DFT results

r²SCAN predicts that orthorhombic CaPtHf2O6 in Cmmm has a density of 8.86 g/cm³, an energy above competing phases of 62 meV/atom and a cohesive energy of 6.77 eV/atom. r2SCAN+U predicts that monoclinic Pb2MoO4 in P21/c has a density of 8.69 g/cm³ and an energy above competing phases of 58 meV/atom. Experimentally, InAs (F-43m) has a density of 5.66 g/cm³ (given as specific gravity) and a cohesive energy of 130 kcal/mol. r2SCAN+rVV10 predicts that cubic indium(III) arsenide in Pa-3 has a density of 6.13 g/cm³, a cohesive energy of 3.11 eV/atom and a states at Fermi level of 0.005 per eV per atom. In experiments on SrSnO3 (perovskite, Pnma), the density is 6.434 g/cm³ (from unit-cell volume). r2SCAN+rVV10 predicts that rhombohedral strontium tin oxide in R-3 has a density of 5.79 g/cm³, an energy above competing phases of 77 meV/atom and a cohesive energy of 5.25 eV/atom.